First-principles data

HSE06 on r2SCAN geometries predicts that an O atom (bonded to 2 In and 2 Ga; to 1 In and 2 Ga without the defect; 3.62 Å from the defect) at an O vacancy (charge +2; the missing O was bonded to 2 Ga and 1 Zn; nearest metals Zn at 1.6 Å, Ga at 2.3 Å, Ga at 2.3 Å, Ga at 2.6 Å and Ga at 3.2 Å) in amorphous InGaZnO4 (remark: such values missed their lab check; a learned potential made the glass) has a quadrupole coupling C_Q of ¹⁷O of 4.83 MHz.